{"compound": "triclinic Cd(N2H5)2(SO4)2", "space_group": "P-1", "system": "electrons", "method": "r2SCAN + SOC", "absolute Seebeck coefficient S(T = 900 K) at doping level N = 1e+18 cm⁻³ [μV K⁻¹]": -617, "absolute Seebeck coefficient S(T = 900 K) at doping level N = 1e+19 cm⁻³ [μV K⁻¹]": -420, "absolute Seebeck coefficient S(T = 900 K) at doping level N = 1e+20 cm⁻³ [μV K⁻¹]": -227, "absolute Seebeck coefficient S(T = 900 K) at doping level N = 1e+21 cm⁻³ [μV K⁻¹]": -73}
{"compound": "monoclinic ScAl7N8", "space_group": "Cm", "system": "holes", "method": "HSE06 + SOC", "absolute Seebeck coefficient S(T = 900 K) at doping level N = 1e+18 cm⁻³ [μV K⁻¹]": 811, "absolute Seebeck coefficient S(T = 900 K) at doping level N = 1e+19 cm⁻³ [μV K⁻¹]": 613, "absolute Seebeck coefficient S(T = 900 K) at doping level N = 1e+20 cm⁻³ [μV K⁻¹]": 415, "absolute Seebeck coefficient S(T = 900 K) at doping level N = 1e+21 cm⁻³ [μV K⁻¹]": 222}
{"compound": "cubic Pt3Bi2S2", "space_group": "I213", "system": "holes", "method": "r2SCAN + SOC", "remark": "The undoped crystal's own electrons and holes change the coefficient by 10 μV/K or more up to 10²¹ per cm³ at 300 K, up to 10²¹ at 600 K and up to 10²¹ at 900 K, and the second set's often at heavier doping and lower temperature too. Those values, of which some even have their sign reversed, hang on the overlap, and on giving electrons and holes the same relaxation time. r2SCAN can close a real gap", "absolute Seebeck coefficient S(T = 900 K) at doping level N = 1e+18 cm⁻³ [μV K⁻¹]": -13, "absolute Seebeck coefficient S(T = 900 K) at doping level N = 1e+19 cm⁻³ [μV K⁻¹]": -13, "absolute Seebeck coefficient S(T = 900 K) at doping level N = 1e+20 cm⁻³ [μV K⁻¹]": -14, "absolute Seebeck coefficient S(T = 900 K) at doping level N = 1e+21 cm⁻³ [μV K⁻¹]": -11}
{"compound": "rhombohedral Tl2Sr(SeO4)2", "space_group": "R-3m", "system": "holes", "method": "r2SCAN + SOC", "absolute Seebeck coefficient S(T = 900 K) at doping level N = 1e+18 cm⁻³ [μV K⁻¹]": 864, "absolute Seebeck coefficient S(T = 900 K) at doping level N = 1e+19 cm⁻³ [μV K⁻¹]": 666, "absolute Seebeck coefficient S(T = 900 K) at doping level N = 1e+20 cm⁻³ [μV K⁻¹]": 467, "absolute Seebeck coefficient S(T = 900 K) at doping level N = 1e+21 cm⁻³ [μV K⁻¹]": 267}
{"compound": "orthorhombic Ca2ZrO4", "space_group": "Pbam", "system": "electrons", "method": "HSE06 + SOC", "absolute Seebeck coefficient S(T = 900 K) at doping level N = 1e+18 cm⁻³ [μV K⁻¹]": -676, "absolute Seebeck coefficient S(T = 900 K) at doping level N = 1e+19 cm⁻³ [μV K⁻¹]": -478, "absolute Seebeck coefficient S(T = 900 K) at doping level N = 1e+20 cm⁻³ [μV K⁻¹]": -286, "absolute Seebeck coefficient S(T = 900 K) at doping level N = 1e+21 cm⁻³ [μV K⁻¹]": -119}
{"compound": "Zr3O3N2", "space_group": "Cm", "system": "electrons", "method": "r2SCAN + SOC", "absolute Seebeck coefficient S(T = 900 K) at doping level N = 1e+18 cm⁻³ [μV K⁻¹]": -689, "absolute Seebeck coefficient S(T = 900 K) at doping level N = 1e+19 cm⁻³ [μV K⁻¹]": -491, "absolute Seebeck coefficient S(T = 900 K) at doping level N = 1e+20 cm⁻³ [μV K⁻¹]": -294, "absolute Seebeck coefficient S(T = 900 K) at doping level N = 1e+21 cm⁻³ [μV K⁻¹]": -107}
{"compound": "Rb2Li14Pb3O14", "space_group": "Immm", "system": "electrons", "method": "HSE06 + SOC", "absolute Seebeck coefficient S(T = 900 K) at doping level N = 1e+18 cm⁻³ [μV K⁻¹]": -568, "absolute Seebeck coefficient S(T = 900 K) at doping level N = 1e+19 cm⁻³ [μV K⁻¹]": -370, "absolute Seebeck coefficient S(T = 900 K) at doping level N = 1e+20 cm⁻³ [μV K⁻¹]": -184, "absolute Seebeck coefficient S(T = 900 K) at doping level N = 1e+21 cm⁻³ [μV K⁻¹]": -51}
{"compound": "cubic K2B6H6", "space_group": "Fm-3m", "system": "holes", "method": "HSE06 + SOC", "remark": "The holes are so heavy that they may hop rather than move in bands, which the calculation assumes", "absolute Seebeck coefficient S(T = 900 K) at doping level N = 1e+18 cm⁻³ [μV K⁻¹]": 884, "absolute Seebeck coefficient S(T = 900 K) at doping level N = 1e+19 cm⁻³ [μV K⁻¹]": 685, "absolute Seebeck coefficient S(T = 900 K) at doping level N = 1e+20 cm⁻³ [μV K⁻¹]": 486, "absolute Seebeck coefficient S(T = 900 K) at doping level N = 1e+21 cm⁻³ [μV K⁻¹]": 287}